antipolar o-Hf0.5Zr0.5O2 (100) film (Pbca, freestanding, 6 cation layers thick), indexing cell: 10.0 × 5.2 × 5.1 Å, cation order: alternating Hf/Zr planes, biaxial strain: -3%, adsorbates: none
functional: r2SCAN+rVV10
remark: not checked against measurements; it may have no barrier to the lower form; only metastable
effective coordination number in cation layer 1 (counted from the surface, mean of both faces): 4.95
effective coordination number in cation layer 2 (counted from the surface, mean of both faces): 5.8
effective coordination number in cation layer 3 (counted from the surface, mean of both faces): 6.9

freestanding ZrO2 membrane with (101) faces and 8 cation layers, derived from the polar oIII polymorph (Pca2_1), top and bottom surfaces each with 3 adsorbed HF per 37 Å² cell, polar direction c
functional: r2SCAN+rVV10
remark: not checked against measurements; it may have no barrier to the lower form; only metastable
effective coordination number in cation layer 1 (counted from the polarization's positive face): 6.6
effective coordination number in cation layer 2 (counted from the polarization's positive face): 6.8
effective coordination number in cation layer 3 (counted from the polarization's positive face): 6.7
effective coordination number in cation layer 4 (counted from the polarization's positive face): 6.3
effective coordination number in cation layer 5 (counted from the polarization's positive face): 6.5
effective coordination number in cation layer 6 (counted from the polarization's positive face): 6.2

freestanding HfO2 membrane with (001) faces and 4 cation layers, derived from the polar oIII polymorph (Pca2_1), c is the polar axis, no adsorbates, in-plane lattice allowed to relax, areas and surface polarity labels refer to the as-cut slab
functional: r2SCAN+rVV10
remark: not checked against measurements; the film left that phase as it relaxed, and what it became depends on the search
effective coordination number in cation layer 1 (counted from the polarization's positive face): 5.0
effective coordination number in cation layer 2 (counted from the polarization's positive face): 5.8
effective coordination number in cation layer 3 (counted from the polarization's positive face): 5.8
effective coordination number in cation layer 4 (counted from the polarization's positive face): 5.0